grain-boundary Ag in fcc Cu (Σ27 symmetric tilt, (115) plane, [11̄0] axis), 1 solute atom per 1.00 nm² by RPBE (remark: the same calculation in r2SCAN missed its lab check) => segregation energy at the most stable site, relative to a substitutional site in bulk Cu (negative = favorable segregation) -0.41 eV